Calculated properties

When Al5FeTc4 [Pmmm, #47] (temperature: 600) is calculated with PET-OMat, anharmonic (SCPH), on a structure that the potential relaxed and DFT didn't, the lowest static phonon frequency in the supercell at 600 K (SCPH, machine-learned potential) is -36 cm⁻¹, the lowest cell-doubling ω_static (SCPH, 600 K, MLIP) is -36 cm⁻¹, the static-limit frequency of the softest q = 0 optical phonon at 600 K from SCPH with a machine-learned force field is 77 cm⁻¹, the SCPH anharmonicity parameter σ at T = 600 K with quantum nuclear motion, using a machine-learning interatomic potential is 0.62, the equilibrium volume at 600 K (SCPH, MLIP) is 14.18 Å³ per atom and the dynamical stabilization temperature (SCPH, machine-learned potential) is 2440 K.

We ran PET-OMAD, anharmonic (SCPH), on a structure that the potential relaxed and DFT didn't on Ti3N2 [R-3c] (temperature: 600) and found that its lowest static phonon frequency in the supercell at 600 K (SCPH, machine-learned potential) is 101 cm⁻¹, its lowest cell-doubling ω_static (SCPH, 600 K, MLIP) is 156 cm⁻¹, its static-limit frequency of the softest q = 0 optical phonon at 600 K from SCPH with a machine-learned force field is 210 cm⁻¹, its SCPH anharmonicity parameter σ at T = 600 K with quantum nuclear motion, using a machine-learning interatomic potential is 0.21, its equilibrium volume at 600 K (SCPH, MLIP) is 11.04 Å³ per atom and its MLIP-based SCPH lattice vibrational free energy at 600 K is -22.5 meV per atom.